Computed values

sp²-hybridized amorphous BN, reaction B-N + H2S → B-SH + H-N of one molecule with one B-N bond, at one 1.48 Å bond selected for low transition-state and product energies, attacked B coordinated by 3 N, leaving N by 3 B, B–N–B angles of 102° and 143° to the breaking bond; r2SCAN on r2SCAN+rVV10 geometries (remark: not checked against measurements; the glass is a bond-switching model); reactant complex energy with respect to the isolated molecule and the empty glass: -0.12 eV
amorphous Nb2O5, reaction Nb-O + HF → Nb-F + H-O of one molecule with one Nb-O bond, at one 3.99 Å bond picked for a low transition state, with the attacked Nb bonded to 6 O, and the leaving O to 2 Nb at angles of 55° and 167° to the bond, in the product; r2SCAN+rVV10 (remark: a learned potential made the glass; other bonds change too; the molecule falls apart with no barrier; the attacked bond doesn't fully break); d(Nb–O) between the attacked and leaving atoms: 3.75 Å; Nb–F distance (attacked atom to the molecule's F): 1.89 Å; interatomic distance between the reacting molecule's F and the migrating H: 2.00 Å; leaving O–transferred H separation: 0.98 Å
zincblende AlAs, interstitial Ga, lowest-energy structure on the migration pathway; HSE06 (remark: not checked against measurements); V_rel (q = +1, E_F = VBM): 15.6 Å^3; relaxation volume of the defect with charge +1, electron chemical potential at the CBM: 12.1 Å^3
bare anatase TiO2(001), etch step *TiF3 + HF(g) → *TiF3-F + H (on 1 OH) (HF splitting its H-F bond; once the site has reacted with 3 HF), 1.28 nm² surface cell; rev-vdW-DF2//r2SCAN+rVV10 (remark: not checked against measurements; the surface is metastable, as it has a lower form); forward activation barrier starting from the adsorbed reactant: 0.19 eV; ΔE_TS (relative to the separated reactants): -0.38 eV; activation barrier in the reverse direction: 0.27 eV
a-In-Ga-Zn-O (In:Ga:Zn = 1:4:1) containing an O_i defect, charge -2, as an oxide ion, with O bonded to Ga at 1.91 Å, Ga at 1.92 Å, Zn at 2.04 Å, Ga at 2.08 Å; r²SCAN (remark: a learned potential made the glass); harmonic frequency of the defect's highest localized mode with the host clamped: 641 cm-1; net atomic charge of that O from Bader analysis: -1.35 e
surface reaction SiHCl3_ad → SiCl3_ad + H_ad on Si-terminated WSi2(112) (tetragonal phase) in the presence of 8.0 coadsorbed Cl per nm², surface cell area 1.24 nm²; harmonic transition-state theory on RPBE//rev-vdW-DF2 (remark: the surface itself rearranges; counts from the reactant's rearranged layer; the top may be too high, as its layer is in a higher form than the reactant's; may include a further rebuilding of the surface; may be too fast, as any rise to the separated fragments isn't counted); base-10 logarithm of the reaction probability per incident gas molecule at 300 °C, if not blocked by the layer: -42.5
clean Al(111) surface, surface Al atom (bonded to 8 Al, and to O of the adsorbate; 0.1 Å above the adsorbate-free surface's top heavy atom; one of 2 alike) beside the adsorbed product of the step H2O → OH* + H* (H2O dissociates at a bond to H), adsorbate coverage of 0.91 per nm²; r2SCAN ΔSCF on r2SCAN+rVV10 geometries (remark: its lab check passed, but had no case like this; the product may have lower forms); BE(Al 2p3/2) relative to the Fermi edge with single-line experimental calibration: 73.20 eV; Al 2p3/2 CLS relative to the substrate component: 0.54 eV; initial-state Al 2p3/2 chemical shift referenced to the substrate signal: 0.47 eV; final-state (screening) contribution to the Al 2p3/2 binding energy shift from the substrate line: 0.07 eV
sapphire (Al2O3), pair made of a Cl substitutional on O and a Hf substitutional on Al, charge +1, spin 1/2, about C1 symmetry, nucleus: Al with 6 O at 1.84 to 2.00 Å, 3.48 Å from the atom with the most spin; HSE06 (remark: the isotropic part lacks core polarization); ²⁷Al isotropic hyperfine coupling constant: 25.5 MHz; ²⁷Al dipolar hyperfine coupling b (A_∥ = a_iso + 2b): 1.50 MHz
a-InGaO (In:Ga = 1:1), O atom (neighbours In at 2.13 Å (which has 6 O), In at 2.14 Å (5 O), In at 2.16 Å (6 O)), quenched structure 5, no defects, broadening of 1 eV, energy axis shifted so the ZnO peak matches experiment; LAK with a full core hole on r2SCAN geometries (remark: such values missed their lab check; a learned potential made the glass); oxygen K-edge XAS onset (0.25 Mb cross-section threshold): 531.37 eV; O K-edge XAS centroid (528–548 eV): 538.16 eV; energy of the 1st of 3 peaks in the oxygen K-edge X-ray absorption spectrum: 533.1 eV; E_peak (O K-edge XAS, 2nd of 3 peaks): 538.3 eV; E_peak (O K-edge absorption, peak 3 of 3): 540.4 eV
SiH3Cl(ads) → SiH2Cl(ads) + H(ads) over EtCp-precovered (1.9 per nm²) Co/Si-terminated CoSi(100), surface cell area 1.56 nm²; optB88-vdW//rev-vdW-DF2 (remark: the same calculation in rev-vdW-DF2 missed its lab check on clean surfaces' barriers; it may split as it lands); reaction barrier measured from the adsorbed reactant: 0.48 eV
YAG (Y3Al5O12) [Ia-3d], Cr substitutional on Y; r²SCAN; Bader charge of the Cr atom in charge state +2: 2.14 e; Bader charge of the Cr atom in charge state +1: 2.05 e; Bader charge of the Cr atom in charge state 0: 1.85 e; Bader charge of the Cr atom in charge state -1: 1.48 e
fluorinated In2O3(111) surface of the bixbyite phase at a F coverage of 3.4 nm⁻², reaction In* + N2H4(g) → In(N2H4)* at a top In atom (originally bonded to 3 O and 3 F), 1.78 nm² surface cell; RPBE//r2SCAN+rVV10 (remark: not checked against measurements; a state may be metastable); energy of reaction for ligand uptake: -0.15 eV
Zn-for-Ta substitution in amorphous Ta50N32O18, site average; r²SCAN (remark: a learned potential made the glass); Bader charge of Zn: 0.32 e; Bader atomic volume of Zn: 12.2 Å^3; magnetic moment of Zn: 0 μB; distance between Zn and the closest atom: 2.06 Å
hydroxylated MgO(111) surface with 13.1 bridging OH groups per nm², Si atom (in SiH2; bonded to 2 H, and to 2 O of the surface) of reacted SiH2Cl2 (split into SiH2 (on O) and 2 × Cl (with no bond to the surface)), adsorbate coverage of 1.09 per nm²; r2SCAN on r2SCAN+rVV10 geometries (remark: other products may be lower); ground-state QTAIM charge of Si: 2.89 e; Bader atomic charge q(Si) in the core-hole final state, hole charge counted: 2.45 e; core-hole-induced increase in the adsorbate's Bader electron count (overestimates CT): 0.38
reaction Ni(CH2CHCH2)(Cp)* + H* → Ni(Cp)* + CH3CHCH2* on Si-terminated NiSi2(111) precovered with 5.2 H per nm², surface cell area 1.15 nm²; optB88-vdW//rev-vdW-DF2 (remark: the same calculation in rev-vdW-DF2 missed its lab check on clean surfaces' barriers; the barrier may be too high, as the path starts above the reactants' lowest state; a lower path, on which other bonds change too, may exist; the path may rise further; only an estimate, as no saddle converged); E_a relative to separately adsorbed reactants: 1.80 eV
β-Si3N4(0001) with 6.0 NH2 and 6.0 NH per nm², band of the antisymmetric N-H stretch of weakly hydrogen-bonded NH2 bonded to Si (4 modes per cell) at the reacting site before the step N-H* + HfCl4 → N-HfCl3* + HCl, 1.5 nm² cell; PBEsol (remark: such values missed their lab check in r2SCAN+rVV10); intensity-weighted harmonic frequency ΣI_iω_i/ΣI_i: 3509 cm-1
SiO2(101) (α-cristobalite, single SiOH: 4.9 nm⁻²), C atom (in a molecule with no bond to the surface; bonded to 2 H, C and S; one of 2 alike) of intact adsorbed Et2S, adsorbate coverage of 0.61 per nm²; r2SCAN ΔSCF on r2SCAN+rVV10 geometries (remark: not checked against measurements); core-level C 1s binding-energy shift (relative to C bonded to 2 H, C and S in gaseous Et2S): -0.33 eV; initial-state part of the C 1s shift (relative to C bonded to 2 H, C and S in gaseous Et2S): 0.40 eV; final-state (screening) part of the C 1s shift (relative to C bonded to 2 H, C and S in gaseous Et2S): -0.73 eV
reaction Al(N(CH3)2)3* + Ni(tmeda)Cl2* → Al(N(CH3)2)3Cl* + Ni(tmeda)Cl* on Al-terminated NiAl(100), tmeda: tetramethylethylenediamine; harmonic transition-state theory on RPBE//rev-vdW-DF2 (remark: a much lower path may exist); common logarithm of the rate constant of the forward reaction in s⁻¹ per site, at 200 °C and unit coverages: -8.3; common logarithm of the rate constant of the forward reaction in s⁻¹ per site, at 300 °C and unit coverages: -4.3; common logarithm of the rate constant of the forward reaction in s⁻¹ per site, at 400 °C and unit coverages: -1.6; log10 of the backward rate constant in site⁻¹ s⁻¹ at 300 °C and unit coverages: -0.3
amorphous Ga2O3, O atom (bonded to 3 Ga; 2.64 Å from the defect) at interstitial H (charge -1; as H on metal; nearest metals Ga at 1.6 Å, Ga at 2.0 Å, Ga at 3.1 Å, Ga at 3.6 Å and Ga at 3.6 Å); LAK on r2SCAN geometries (remark: such values missed their lab check; a learned potential made the glass; usually not the lowest form at this charge); ¹⁷O quadrupole coupling C_Q (eQV_zz/h): 5.82 MHz
structurally amorphous Ti36Si54O10, liquid-quenched; PBEsol (remark: not fully relaxed; a learned potential made the glass); typical nearest-neighbor distance r_NN among O atoms: 2.57 Å; characteristic distance from O to its nearest Ti neighbour: 1.95 Å; characteristic distance from O to its nearest Si neighbour: 2.96 Å; typical nearest-neighbor distance r_NN among Ti atoms: 2.94 Å; characteristic distance from Ti to its nearest Si neighbour: 2.54 Å; typical nearest-neighbor distance r_NN among Si atoms: 2.41 Å
interstitial H in amorphous In-Ga-Mg oxide (In:Ga:Mg = 1:1:1), 154-atom sample no. 6; HISS + transition-state theory with r2SCAN prefactors (remark: a learned potential made the glass; the activation energy is too high, to judge by measurements on In-Ga-Zn oxides); activation energy for defect diffusion (charge +1, 100–400 °C): 1.24 eV; log10 D_0 (cm²/s), q = +1, 100–400 °C: -0.9
wurtzite GaN, Sr substitutional on Ga, charge +1, spin 1, about Cs symmetry, nucleus: Ga with 4 N at 1.93 to 1.95 Å, 3.33 Å from the atom with the most spin, mean of 2 alike; r2SCAN on HSE06 geometries; ⁶⁹Ga nuclear quadrupole coupling eQV_zz/h: -4.00 MHz; ∫(ρ↑ − ρ↓) dV over the atom's Voronoi cell: -0.002 electrons
AlN(10-10), with one OH on each top Al and one H on each top N, surface O atom (bonded to Al, and to Al of the adsorbate; 0.1 Å below the adsorbate-free surface's top heavy atom) beside intact adsorbed AlCl3, coverage 1.08 per nm²; r2SCAN+rVV10 (remark: the surface is metastable, as it has a lower form; a bond of the surface opens); O–Al bond length: 1.69 Å; oxygen–aluminum bond distance to the adsorbate: 1.70 Å
diamond cubic Si [Fd-3m], pair made of Al at a substitutional site and interstitial Cr, M_tot = 4 μ_B at q = +1, M_tot = 5 μ_B at q = 0; HSE06 (remark: such values missed their lab check); reorganisation energy λ for q = +1, starting at the q = 0 equilibrium geometry: 0.07 eV; S (q = +1, from the q = 0 geometry): 2.9; effective vibrational quantum ħΩ at charge +1 along the generalized coordinate Q between charge states +1 and 0: 23 meV; reorganisation energy λ for q = 0, starting at the q = +1 equilibrium geometry: 0.07 eV; S (q = 0, from the q = +1 geometry): 3.1; effective vibrational quantum ħΩ at charge 0 along the generalized coordinate Q between charge states +1 and 0: 23 meV
Rh [Fm-3m], Si solute atom at the (111) surface, unreconstructed stepped (332) slab, type-B close-packed step edge with a triangular microfacet, terraces 12.3 Å across, 8.0 Å of step per Si atom; RPBE on rescaled PBEsol geometries (remark: the same calculation in r2SCAN+rVV10 missed its lab check); terrace-to-step segregation energy (lowest-energy site on each, positive for enrichment at steps): 0.35 eV; ΔE_step per unit step length (Si, terrace → step): -43 meV/Å; log₁₀ of the step/terrace Boltzmann population ratio per site at 25 °C (lowest-energy site of each, dilute limit): 5.9; log₁₀ of the step/terrace Boltzmann population ratio per site at 200 °C (lowest-energy site of each, dilute limit): 3.7; log₁₀ of the step/terrace Boltzmann population ratio per site at 400 °C (lowest-energy site of each, dilute limit): 2.6
ferroelectric Pca2_1 Hf0.5Zr0.5O2(001) film sandwiched between Mo(110) electrodes under short-circuit conditions, 8 cation planes thick, ordered alloy, bcc Mo strained to fit the film, abrupt single-domain model, polarization counted from cubic fluorite, with Al in place of all the outermost cations and 1/2 O removed for each outermost cation at its top interface, at the bottom electrode; PBEsol on r2SCAN+rVV10 geometries (remark: the same calculation in r2SCAN+rVV10 missed its lab check; includes any change in the interface's bonding); n-type SBH difference between polarization states (away from minus toward the electrode): -0.01 eV
fluorinated m-ZrO2(-111) with 18.0 F/nm², ligand transfer F* + SiCl4 → Cl* + SiFCl3, which hands Cl to a top Zr atom (originally bonded to 5 F and 3 O; already with 1 Cl in place of as many F), 1.33 nm² surface cell; transition-state theory on rev-vdW-DF2//r2SCAN+rVV10 (remark: r2SCAN+rVV10 missed its lab check on barriers; a higher saddle may lie on the way; the products lie above the transition state; the starting surface has a lower form; the surface is metastable, as it has a lower form); log10 r (r in s⁻¹ per free site) from the gas phase at 1 Torr, 150 °C: -11.4; log10 r (r in s⁻¹ per free site) from the gas phase at 1 Torr, 250 °C: -9.1; log10 r (r in s⁻¹ per free site) from the gas phase at 1 Torr, 350 °C: -7.6; log10 k (k in s⁻¹) at 150 °C, starting from the adsorbed state: -4.1; log10 k (k in s⁻¹) at 250 °C, starting from the adsorbed state: -1.2; log10 k (k in s⁻¹) at 350 °C, starting from the adsorbed state: 0.7
clean Ta(110) surface, O atom (bonded to C, and to 3 Ta of the surface) of intact adsorbed acetylacetone (enol), adsorbate coverage of 0.81 per nm²; r2SCAN ΔSCF on r2SCAN+rVV10 geometries (remark: not checked against measurements); core-level O 1s binding-energy shift (relative to O bonded to C in gaseous Hacac, after adding the adsorbate-free surface's work function): -0.39 eV; initial-state part of the O 1s shift (relative to O bonded to C in gaseous Hacac, after adding the adsorbate-free surface's work function): 2.81 eV; final-state (screening) part of the O 1s shift (relative to O bonded to C in gaseous Hacac, after adding the adsorbate-free surface's work function): -3.20 eV
2D TiOI2 (monolayer, NbOI2 prototype), polar input structure, geometry optimized; HSE06 on r2SCAN+rVV10 geometries (remark: not checked against measurements); calculated band gap: 1.21 eV
bond cleavage in HCOOH* to yield CHOH* and O* on Mo(110) with an acetylacetonate adlayer of 2.3 ligands nm⁻², 1.75 nm² cell, acac: acetylacetonate; rev-vdW-DF2 (remark: this method missed its lab check on clean surfaces' barriers; the layer has a lower arrangement that the search missed; the clean surface's cell may differ in width); change in apparent activation energy relative to the clean surface, both measured from the gas phase: 0.24 eV
a-InZnO (In:Zn = 5:1), In atom (with a share of the trapped electrons; neighbours O at 2.10, 2.17 and 2.24 Å; nearest metal In at 2.78 Å; 3.39 Å from the defect) at an O vacancy holding one H (charge -1; as H on metal; the missing O was bonded to 3 In; nearest metals In at 1.9 Å, In at 2.0 Å, In at 3.4 Å, In at 3.5 Å and Zn at 3.5 Å); HSE06 ΔSCF on r2SCAN geometries (remark: not checked against measurements; a learned potential made the glass; it may ionize in a larger cell; metals trap two of the electrons, and in HSE06 such forms are almost never as stable as charge +1; without the cell's charged background, about 0.2 eV higher per unit of positive charge); E_B(In 3d) − ⟨E_B(In 3d, defect-free film)⟩: -0.29 eV
aqueous Ge–Ge hydrolysis of the germanium model cluster Ge(OH)2F–GeH3, in pure water, 3 extra waters treated explicitly, direct reaction without adduct formation, not the most favorable pathway found; PBE0-D3(BJ)/SMD//B3LYP-D4 (remark: this method missed its lab check; a structure keeps a stray imaginary mode; ωB97M-V's barriers for Ge and SiGe are far above those from measured etch rates); activation free energy at 25 °C (largest rise from the reactants or any earlier minimum): 159.5 kJ mol⁻¹